La3InO6 (space group Cmc21), Sn on In's site | HSE | (+1/-1) level relative to the valence band maximum: 3.38 eV | (+1/-1) level's depth below the conduction band minimum: 0.90 eV
NaTl-type LiAl, (110) slab, outermost layer LiAl, subsurface LiAl | r²SCAN | average surface stress (fxx + fyy)/2 (positive in tension): 1.0 N/m